Computed values

tetragonal LiSrGaP2 [I-4m2] was studied in DFT-PBEsol, where its lowest zone-centre optic mode frequency (negative when imaginary) equals 83.00 cm^-1. tetragonal ordered Sn0.5Si0.5O2 [I-4m2] was studied in MACE-MPA-0 (machine-learned potential), where its lowest zone-centre optic mode frequency (negative when imaginary) equals -80.61 cm^-1. Within DFT-PBEsol, tetragonal CsP4F13 [I-4] (keeping the CsAs4F13 lattice) is found to have a lowest zone-centre optic mode frequency (negative when imaginary) of 38.90 cm^-1, a mean clamped-ion dielectric constant of 2.191, a long-wavelength refractive index n∞ averaged over polarisation directions of 1.480 and a refractive index difference ne − no of 0.030. Within SevenNet-l3i5 (machine-learned potential), orthorhombic TiTaO4 [Cmc21] is found to have a lowest zone-centre optic mode frequency (negative when imaginary) of -52.31 cm^-1. trigonal ordered Mg0.5Zn0.5Se [P3m1] was studied in SevenNet-0 (machine-learned potential), where its lowest zone-centre optic mode frequency (negative when imaginary) equals 41.63 cm^-1. Within SevenNet-0 (machine-learned potential), GeCoSi [F-43m] is found to have a lowest zone-centre optic mode frequency (negative when imaginary) of 193.4 cm^-1. trigonal ordered Hg0.5Zn0.5Se0.5Te0.5 [P3m1] was studied in PET-OMat-S (machine-learned potential), where its lowest zone-centre optic mode frequency (negative when imaginary) equals 27.79 cm^-1. Within r2SCAN+rVV10, hexagonal ordered W0.5Mo0.5Te2 [P-6m2] (pressurized to 1.5 GPa) is found to have a lowest zone-centre optic mode frequency (negative when imaginary) of 27.41 cm^-1. ScInN2 [Cm] was studied in MACE-MPA-0 (machine-learned potential), where its lowest zone-centre optic mode frequency (negative when imaginary) equals 95.18 cm^-1. Within MACE-MPA-0 (machine-learned potential), orthorhombic CHf2O6 [C222] is found to have a lowest zone-centre optic mode frequency (negative when imaginary) of -74.25 cm^-1. trigonal ordered GaTe0.25Se0.5S0.25 [P3m1] was studied in PET-OMat-S+D3(BJ) (machine-learned potential), where its lowest zone-centre optic mode frequency (negative when imaginary) equals 18.51 cm^-1. Within PET-OMAD-S (machine-learned potential), hexagonal Ti [P6/mmm] is found to have a lowest zone-centre optic mode frequency (negative when imaginary) of 112.4 cm^-1. Within SevenNet-l3i5 (machine-learned potential), hexagonal ZrNbN2 [P-6m2] ((0001) plane strained biaxially by -1.5%) is found to have a lowest zone-centre optic mode frequency (negative when imaginary) of 160.3 cm^-1. Within DFT-PBEsol, Ga3AlAs4 [P3m1] is found to have a lowest zone-centre optic mode frequency (negative when imaginary) of 47.21 cm^-1. Within PET-MAD-S 1.6 (machine-learned potential), orthorhombic RuCu3Al8 [C222] is found to have a lowest zone-centre optic mode frequency (negative when imaginary) of 53.42 cm^-1. tetragonal Ir2Pd [I4/mmm] ((001) plane strained biaxially by -1.6%) was studied in DFT-PBEsol, where its lowest zone-centre optic mode frequency (negative when imaginary) equals 125.3 cm^-1. Within PET-OMAD-S (machine-learned potential), orthorhombic CaZn2NSb [Pmmm] is found to have a lowest zone-centre optic mode frequency (negative when imaginary) of 71.17 cm^-1. Within Tersoff (force field), zinc-blende Si0.5Ge0.5 ((001) plane strained biaxially by +1%) is found to have a lowest zone-centre optic mode frequency (negative when imaginary) of 436.8 cm^-1. Within MACE-MPA-0 (machine-learned potential), SnGe3 [P63mc] (+0.5% biaxial strain in the (0001) plane) is found to have a lowest zone-centre optic mode frequency (negative when imaginary) of 42.27 cm^-1. hexagonal La2O3 [P-3m1] (+3% biaxial strain in the (0001) plane, other dimensions held) was studied in DFT-PBEsol, where its lowest zone-centre optic mode frequency (negative when imaginary) equals 96.02 cm^-1, its mean clamped-ion dielectric constant equals 4.837, its long-wavelength refractive index n∞ averaged over polarisation directions equals 2.199 and its refractive index difference ne − no equals 0.001. Measurements on unstrained La2O3 (P-3m1) find an electronic permittivity of 4 (from refractive index squared) and a refractive index of 1.89 (at 2000 nm). Within DFT-PBE, wurtzite GaN [P63mc] (+2% biaxial strain in the (0001) plane) is found to have a lowest zone-centre optic mode frequency (negative when imaginary) of 137.6 cm^-1, a mean clamped-ion dielectric constant of 6.233 and a long-wavelength refractive index n∞ averaged over polarisation directions of 2.497. Experiment gives unstrained GaN (P63mc) an electronic permittivity of 5.5 and a refractive index of 2.33. Within CHGNet 0.3.0 (machine-learned potential), orthorhombic HfTi2VO8 [Cmmm] is found to have a lowest zone-centre optic mode frequency (negative when imaginary) of -262.8 cm^-1. monoclinic LiPSe2 [Cm] was studied in PET-MAD-S 1.6 (machine-learned potential), where its lowest zone-centre optic mode frequency (negative when imaginary) equals -72.64 cm^-1. orthorhombic MgSi2O4 [Imma] was studied in MACE-MPA-0 (machine-learned potential), where its lowest zone-centre optic mode frequency (negative when imaginary) equals 114.0 cm^-1.